Simulation summary

revPBE predicts that Al2InN4Y [Pmmm] (remark: doubtful: the cell and its end members may not have kept one structure) has an enthalpy of mixing ΔH_mix from the Pmmm end members Y3InN4 and Al3InN4 of 252.0 meV atom⁻¹. GGA-PBEsol gives Y2AlInN4 [Pmm2] (remark: doubtful: the cell and its end members may not have kept one structure) an enthalpy of mixing ΔH_mix from the Pmmm end members Y3InN4 and Al3InN4 of 95.84 meV atom⁻¹.